DFT (PBEsol) predicts that P diffusion along the coincidence interface of Rh(111) with Ti-terminated TiN(111) (matched at 16:13 surface cells, rotated by 13.9°, TiN strained by -0.4% and -0.4%) (remark: the same calculation in r2SCAN missed its lab check; an idealized interface; may depend on the cell's width) has a substitutional phosphorus–rhodium vacancy pair energy relative to the most stable phosphorus state there of 1.26 eV.